crystal; space group; system; functional; remark; result
a single Mn adatom on Au(111) under 3% of biaxial compression; -; -; r2SCAN+rVV10; the adatom is metastable, as it's lower once it enters or rearranges the surface; "distance to the nearest Au atom (at its lowest site) 2.58 Å; height above the clean surface's outermost atom (at its lowest site) 1.98 Å; Bader charge (at its lowest site) 0.87 e; magnitude of its Hirshfeld spin moment (at its lowest site) 4.90 μB"
cubic NiAl (nickel monoaluminide); #221; Cu-O complex (substitutional Cu and off-center substitutional O on two Ni sites), CsCl-type structure, 108-site supercell, pair separation 3.12 Å, lattice-site separation 2.86 Å, 2 shared host neighbors, O coordinated by 4 Al and 1 Ni; r2SCAN meta-GGA; -; "change in the relaxation volume on pairing 0.2 Å³; largest displacement of a host atom 0.29 Å; Bader charge of Cu -1.57 e; shortest Cu-Al distance 2.48 Å; displacement of Cu off the lattice site 0.07 Å; Bader charge of O -1.71 e"
a shorted capacitor of monoclinic (P21/c) Hf0.5Zr0.5O2 (001) between Ta-ended TaN(111) electrodes; -; 8 cation planes thick, ordered alloy, clamped to the polar phase's lattice, twofold axis a along the polar phase's long axis, rock-salt TaN strained to fit the film, abrupt single-domain model, at the narrower of its two interfaces; r2SCAN+rVV10; "not checked against measurements; the film reconstructed here"; "areal density of contacts from the film's O to the electrode's Ta 18.9 per nm²; shortest length of contacts from the film's O to the electrode's Ta 2.06 Å; mean length of contacts from the film's O to the electrode's Ta 2.21 Å; areal density of contacts from the film's Hf to the electrode's Ta 15.1 per nm²; shortest length of contacts from the film's Hf to the electrode's Ta 2.80 Å; mean length of contacts from the film's Hf to the electrode's Ta 3.28 Å"
hydroxylated monoclinic HfO2(-111), with 2.3 terminal OH, 2.3 bridging OH and 2.3 H2O per nm²; -; "N atom (in C6H18N3Zr; bonded to 2 C and Zr, and to Hf of the surface) of the adsorbed product of the step O-H* + Zr(NMe2)4 → O-Zr(NMe2)3* + HNMe2, coverage 0.76 per nm²"; PBEsol ΔSCF on r2SCAN+rVV10 geometries; "its lab check passed, but had no case like this; the product may have lower forms"; core-level N 1s binding energy (from the vacuum level of the adsorbate-free surface, calibrated to one measured line) 403.22 eV
the reaction Ru(PhEt)(chd)* → Ru(chd)* + PhEt* on Ru(10-15) precovered with 1.2 PhEt per nm²; -; 1.69 nm² cell, PhEt: ethylbenzene, chd: 1,3-cyclohexadiene; r2SCAN+rVV10//rev-vdW-DF2; "the same calculation in rev-vdW-DF2 missed its lab check on clean surfaces' barriers; the saddle has no imaginary mode on a rigid slab"; energy of the transition state relative to the gas-phase reactant -5.26 eV
(0001) face of β-Si3N4 bearing 6.0 NH2 and 6.0 NH per 100 Å²; -; "reaction Ga-N-H* + Ti(NMe2)4 → Ga-N-Ti(NMe2)3* + HNMe2 (next cycle's ligand exchange; following N-H* + GaMe3 → N-GaMe2* + CH4 and then N-GaMe2* + NH3 → N-GaMe(NH2)* + CH4 and then N-GaMe(NH2)* + NH3 → N-Ga(NH2)2* + CH4; the grafted Ga is bonded to one N and one NH2 of the surface), cell area 1.50 nm²"; r2SCAN+rVV10; -; "highest occupied level of the slab (after the step, with any gaseous product gone, relative to vacuum) -4.51 eV; lowest unoccupied level of the slab (after the step, with any gaseous product gone, relative to vacuum) -1.36 eV; change in the cell's outward dipole (after the step, with any gaseous product gone, from the surface before the step) -0.51 e Å"
InGaZnO4 in a low-density amorphous state at 5.53 g/cm³; -; O atom (of those within 4 Å) whose 1s level changes most at an O vacancy (charge +2); r2SCAN with half a core hole; "such values missed their lab check; a learned potential made the glass; some sites include a lasting rearrangement of the glass"; "shift of the onset of the O K-edge absorption (relative to the same atom without the defect, mean over the 3 sites where it's bonded to 2 In, 1 Ga and 1 Zn) -0.32 eV; shift of the onset of the O K-edge absorption (relative to the same atom without the defect, mean over the 4 sites where it's bonded to 1 In, 1 Ga and 1 Zn) -0.35 eV; shift of the onset of the O K-edge absorption (relative to the same atom without the defect, mean over the 4 sites where it's bonded to 1 In, 1 Ga and 2 Zn) -0.28 eV; shift of the centroid of the O K-edge absorption (relative to the same atom without the defect, mean over 33 sites) -0.19 eV; shift of the centroid of the O K-edge absorption (relative to the same atom without the defect, lowest of 33 sites) -0.68 eV; shift of the centroid of the O K-edge absorption (relative to the same atom without the defect, highest of 33 sites) 0.59 eV"
gaseous Ga(OH)2; -; name: dihydroxogallium; binary-encounter-Bethe (BEB) theory on G0W0 levels//ωB97X-D3(BJ); not checked against measurements; "total electron-impact ionization cross section at 10 eV 0.0929 Å²; total electron-impact ionization cross section at 12 eV 0.272 Å²; total electron-impact ionization cross section at 15 eV 1.04 Å²; total electron-impact ionization cross section at 20 eV 2.47 Å²; total electron-impact ionization cross section at 30 eV 4.51 Å²; total electron-impact ionization cross section at 50 eV 6.53 Å²"
amorphous Ga-Zn oxide (Ga:Zn = 1:5); -; "Zn atom (bonded to 4 O; 3.80 Å from the defect) at an O vacancy holding one H (charge +1; as H on metal; the missing O was bonded to 2 Ga and 1 Zn; nearest metals Ga at 1.9 Å, Ga at 2.0 Å, Zn at 2.6 Å, Zn at 3.0 Å and Zn at 3.4 Å)"; r2SCAN meta-GGA; "not checked against measurements; a learned potential made the glass; without the cell's charged background, about 0.2 eV higher per unit of positive charge; with the core hole its sign may differ"; "initial-state Zn 1s binding-energy shift (relative to its element's mean in the defect-free film) 0.27 eV; initial-state Zn 1s binding-energy shift (relative to the same atom without the defect) 0.09 eV"
WO(CH3O)2Cl2 + CH3OH → WO(CH3O)3Cl + HCl protolysis transition state in the gas phase; -; on the singlet surface; ωB97X-D3(BJ); -; "W-Cl distance (breaking bond) 3.00 Å; W-Cl Mayer bond order (breaking bond) 0.31; H-O distance (breaking bond) 1.36 Å; H-O Mayer bond order (breaking bond) 0.26; W-O distance (forming bond) 2.00 Å; W-O Mayer bond order (forming bond) 0.73"
W replacing Sc at the coincidence interface between Al3Sc(111) and Ti(0001); -; 1 solute per 0.87 nm², 1:4 surface unit cell match, twist angle 0°, Ti strain -1.6% and -1.6%; GGA-PBEsol; "the same calculation in r2SCAN missed its lab check; an idealized interface, with no sites tried inside the Ti; the conductor would break within itself first"; Rice-Wang change in the work of separation per solute atom (negative if embrittling) (solute on the Al3Sc fracture surface) 0.07 eV
amorphous Ga2O3; -; O atom (bonded to 3 Ga at 1.86 to 1.90 Å) (the lower in coupling of 2 such), defect-free, quenched sample 8; r2SCAN with semicore states; "such values missed their lab check; a learned potential made the glass"; quadrupole coupling C_Q of ¹⁷O 5.32 MHz
rhombohedral LaAlO3; R-3c; Fe on Al's site, in the growth that favours it most, with chemical potentials relative to the elements of 0 eV for Fe and -4.11 eV for Al; r2SCAN with HSE06 band edges; not checked against measurements; "formation energy with Fermi level at valence band top (charge +2) -2.62 eV; formation energy with Fermi level at valence band top (charge +1) -1.20 eV; formation energy with Fermi level at valence band top (charge 0) 0.44 eV; formation energy with Fermi level at valence band top (charge -1) 4.33 eV; formation energy with Fermi level in mid gap 0.44 eV"
amorphous oxide with a metal composition of In:Ga:Zn = 1:1:2; -; "O atom (neighbours Zn at 1.88 Å (which has 3 O), Zn at 1.99 Å (4 O), In at 2.25 Å (6 O), In at 2.53 Å (5 O); 2.4 Å from the defect) at an O vacancy (charge +2; the missing O was bonded to 1 Ga and 3 Zn; nearest metals Zn at 2.1 Å, Zn at 2.3 Å, Ga at 2.9 Å, Zn at 2.9 Å and Zn at 3.4 Å)"; r2SCAN ΔSCF; "not checked against measurements; a learned potential made the glass; without the cell's charged background, about 0.2 eV higher per unit of positive charge"; core-level O 1s binding-energy shift (relative to its element's mean in the defect-free film) 0.53 eV
third transition state in the aqueous cleavage of the Ge-O bond of GeF3-OSi(OH)3 (a cluster model of a silicate of Ge) by HF2⁻; -; "3 further explicit waters, etchant at 1 mol/L, associative path; at this point: 3 H transfers"; ωB97M-V/SMD//B3LYP-D4; -; "Ge-O Wiberg bond order (bond to the leaving group) 0.43; intrinsic atomic orbital charge on the central Ge 1.86 e; intrinsic atomic orbital charge on the leaving O -0.88 e"
amorphous oxide with a metal composition of In:Ga:Zn = 10:1:1; -; Ga atom (bonded to 5 O at 1.91 to 2.02 Å), defect-free, melt-quenched sample 6; LAK on r2SCAN geometries; "such values missed their lab check; a learned potential made the glass; the sign means little, as η is near 1"; quadrupole coupling C_Q of ⁷¹Ga 19.0 MHz